DFT results

orthorhombic iodine (I) (Immm)
functional: r2SCAN+rVV10
mean Bader charge (I): 0.00 e